DFT results

Q: What does HSE06 hybrid DFT give for CsPdCr2O8 (P-3)?
A: The calculated min. direct gap is 1.82 eV.

Q: What does HSE06 hybrid DFT give for Lu2(CN2)3 (R-3c)?
A: The calculated min. direct gap is 5.50 eV and the calculated electronic band gap E<sub>g</sub> with SOC included is 5.37 eV.

Q: What does HSE06 hybrid DFT give for In<sub>5</sub>TlS<sub>6</sub> (P2<sub>1</sub>/m, no. 11)?
A: The calculated min. direct gap is 1.74 eV, the calculated electronic band gap E<sub>g</sub> with SOC included is 1.63 eV and the calculated direct band gap with SOC is 1.72 eV.

Q: What does HSE06 hybrid DFT give for MgLiPSe<sub>4</sub> (I-4, no. 82)?
A: The calculated min. direct gap is 3.01 eV and the calculated electronic band gap E<sub>g</sub> with SOC included is 2.65 eV.

Task: estimate the HSE06 hybrid DFT result for VNpKCl<sub>6</sub> (P-31c, no. 163).
Answer: calculated min. direct gap 3.79 eV

Q: What does HSE06 hybrid DFT give for Bi<sub>3</sub>Al<sub>2</sub>Rb<sub>3</sub> (Cmcm, no. 63)?
A: The calculated min. direct gap is 0.85 eV, the calculated electronic band gap E<sub>g</sub> with SOC included is 0.66 eV and the calculated direct band gap with SOC is 0.78 eV.

Task: estimate the HSE06 hybrid DFT result for KHgS<sub>3</sub>C<sub>3</sub>N<sub>3</sub> (P2<sub>1</sub>/m, no. 11).
Answer: calculated min. direct gap 3.18 eV, calculated electronic band gap E<sub>g</sub> with SOC included 3.09 eV and calculated direct band gap with SOC 3.18 eV

Task: estimate the HSE06 hybrid DFT result for K3Zr(SO4)F5·H2O (P21/c).
Answer: calculated min. direct gap 7.30 eV and calculated electronic band gap E<sub>g</sub> with SOC included 7.29 eV

Q: What does HSE06 hybrid DFT give for Sn<sub>2</sub>CaSrO<sub>6</sub> (Pmn2<sub>1</sub>, no. 31)?
A: The calculated min. direct gap is 3.90 eV, the calculated electronic band gap E<sub>g</sub> with SOC included is 3.83 eV and the calculated direct band gap with SOC is 3.91 eV.

Q: What does HSE06 hybrid DFT give for Ti<sub>2</sub>P<sub>2</sub>O<sub>12</sub>S (Cc, no. 9)?
A: The calculated min. direct gap is 4.42 eV and the calculated electronic band gap E<sub>g</sub> with SOC included is 4.38 eV.

Task: estimate the HSE06 hybrid DFT result for RbKRuO4 (P21/m).
Answer: calculated min. direct gap 2.69 eV

Task: estimate the HSE06 hybrid DFT result for ordered Cd<sub>0.5</sub>Zn<sub>0.5</sub>O (Cm, no. 8).
Answer: calculated min. direct gap 1.38 eV and calculated electronic band gap E<sub>g</sub> with SOC included 1.38 eV

Q: What does HSE06 hybrid DFT give for AuRb<sub>4</sub>H<sub>3</sub> (Pmmm, no. 47)?
A: The calculated min. direct gap is 2.76 eV, the calculated electronic band gap E<sub>g</sub> with SOC included is 2.67 eV and the calculated direct band gap with SOC is 2.67 eV.

In the lab, IrSe2 (Pnma) shows an optical gap of 1.0 eV (300 K, direct, approximate).
Task: estimate the HSE06 hybrid DFT result for IrSe<sub>2</sub> (P-1, no. 2).
Answer: calculated min. direct gap 1.05 eV, calculated electronic band gap E<sub>g</sub> with SOC included 0.79 eV and calculated direct band gap with SOC 1.03 eV

Task: estimate the HSE06 hybrid DFT result for Tl<sub>3</sub>FrBr<sub>8</sub> (P-3m1, no. 164).
Answer: calculated min. direct gap 2.42 eV, calculated electronic band gap E<sub>g</sub> with SOC included 2.24 eV and calculated direct band gap with SOC 2.24 eV

Q: What does r2SCAN meta-GGA give for OsLaBa<sub>2</sub>O<sub>6</sub> (C2/m, no. 12)?
A: The calculated min. direct gap is 1.16 eV and the calculated electronic band gap E<sub>g</sub> with SOC included is 0.89 eV.

Q: What does HSE06 hybrid DFT give for RbFr<sub>2</sub>AsF<sub>6</sub> (Fm-3m, no. 225)?
A: The calculated min. direct gap is 5.91 eV, the calculated electronic band gap E<sub>g</sub> with SOC included is 5.70 eV and the calculated direct band gap with SOC is 5.89 eV.

Q: What does HSE06 hybrid DFT give for Y<sub>2</sub>Ba<sub>3</sub>H<sub>2</sub>O<sub>5</sub> (Imm2, no. 44)?
A: The calculated min. direct gap is 5.14 eV and the calculated electronic band gap E<sub>g</sub> with SOC included is 4.79 eV.

Q: What does HSE06 hybrid DFT give for Fr<sub>3</sub>B<sub>12</sub>H<sub>12</sub>At (R-3m, no. 166)?
A: The calculated min. direct gap is 4.75 eV, the calculated electronic band gap E<sub>g</sub> with SOC included is 3.99 eV and the calculated direct band gap with SOC is 3.99 eV.

Task: estimate the HSE06 hybrid DFT result for Mn(C<sub>3</sub>H<sub>6</sub>O)<sub>2</sub>(SCN)<sub>2</sub> (P-1, no. 2).
Answer: calculated min. direct gap 3.91 eV

Q: What does HSE06 hybrid DFT give for La3SbN2 (Pmmn)?
A: The calculated min. direct gap is 0.22 eV, the calculated electronic band gap E<sub>g</sub> with SOC included is 0.24 eV and the calculated direct band gap with SOC is 0.24 eV.

Q: What does HSE06 hybrid DFT give for TaAgBaSe<sub>4</sub> (P2<sub>1</sub>/m, no. 11)?
A: The calculated min. direct gap is 2.46 eV, the calculated electronic band gap E<sub>g</sub> with SOC included is 2.35 eV and the calculated direct band gap with SOC is 2.41 eV.

Q: What does HSE06 hybrid DFT give for NaMnPuCl6 (P-31c)?
A: The calculated min. direct gap is 3.65 eV.

Task: estimate the HSE06 hybrid DFT result for Ba2CaV2O8 (R-3m).
Answer: calculated min. direct gap 5.55 eV and calculated electronic band gap E<sub>g</sub> with SOC included 5.38 eV